First-principles data

BaCa2Mg2Ga2 (space group R-3m) | r²SCAN | unscreened Drude plasma frequency ħω_p: 1.96 eV | lowest principal unscreened plasma frequency: 1.75 eV | energy of the lowest plasmon mode: 10.31 eV | percentage of solar radiation absorbed by an opaque slab: 50 % | visible light transmittance of a 10 nm film: 27 % | width of the hyperbolic region: 0.00 eV